SnPbSSe [R3m] by LDA → ΔEf -0.52 eV atom⁻¹
AlGaPSb [I212121] by SevenNet-0+D3(BJ) (machine-learned potential) → ΔEf -0.25 eV atom⁻¹
Co3Fe [P4/mmm] by MACE-MPA-0 (machine-learned potential) (remark: not the ground state) → ΔEf 0.03 eV atom⁻¹
NbSnSe4, sheet by PBE → ΔEf -0.54 eV atom⁻¹
CSi2Sn [Pmm2] by PBEsol (remark: doubtful: it includes the strain energy of another functional's geometry) → ΔEf 0.46 eV atom⁻¹
N2P2Ti3 [P21/m] by PBE (remark: doubtful: it includes the strain energy of another functional's geometry) → ΔEf -0.94 eV atom⁻¹
ZrTa2TiSi4 [Pmmm] by PBE → ΔEf -0.37 eV atom⁻¹
NiCu [Pm-3m] by LDA → ΔEf 0.09 eV atom⁻¹